First-principles data

| formula | case | method | work function [eV] |
|---|---|---|---|
| Cu2 Si2 Yb1 | (100)-oriented film, about 8 Å thick, with Au for the outermost Cu | r2SCAN | 4.42 |